First-principles data

## Si(100)-(2×1), with one H on each dimer atom, PH3 adsorbed, 1.18 nm² cell
transition-state theory on ωB97M-V//r2SCAN+rVV10 results
remark: not checked against measurements
log10 of the rate constant of molecular desorption in s⁻¹ (150 °C): 12.3
log10 of the rate constant of molecular desorption in s⁻¹ (250 °C): 12.7
log10 of the rate constant of molecular desorption in s⁻¹ (350 °C): 12.9
log10 of the rate constant of molecular desorption in s⁻¹ (450 °C): 13.1